bare Cu(110), surface Cu atom (bonded to 11 Cu, and to Mo of the adsorbate; 1.1 Å below the adsorbate-free surface's top heavy atom) beside the adsorbed product of the step MoO2Cl2 → MoO2Cl* + Cl*, coverage 0.93 per nm² by r²SCAN ΔSCF on r²SCAN+rVV10 geometries (remark: its lab check passed, but had no case like this; not fully relaxed in its magnetic state; the product may have lower forms) -> Cu 2p3/2 binding energy (referenced to the Fermi level, calibrated to one measured line) 932.75 eV, binding energy offset of the copper 2p3/2 photoemission peak from the substrate's own peak -0.05 eV, initial-state part of BE(Cu 2p3/2) − BE(substrate Cu 2p3/2) 0.04 eV, final-state contribution to the Cu 2p3/2 core-level shift relative to the substrate peak -0.09 eV